{"formula": "Cu(111) (clean surface)", "case": "ordered monolayer of the phosphonic acid C18H39O3P (R-PO(OH)2 → RPO3* + H2, R = octadecyl), molecular coverage 4.55 nm⁻², 1 per periodic cell", "xc": "rev-vdW-DF2", "remark": "this kind of calculation missed its lab check; such tilts were far too large", "tilt angle of the tails relative to the surface normal [deg]": 39}
{"formula": "a-InGaZnO4 (cooling rate 3 K/ps)", "case": "Ga atom (bonded to 4 O at 1.81 to 1.88 Å) (the lower in coupling of 2 such), non-defective cell, melt-quench realization 5", "xc": "LAK on r2SCAN geometries", "remark": "such values missed their lab check; a learned potential made the glass", "⁷¹Ga NMR quadrupolar coupling parameter C_Q [MHz]": -17.2}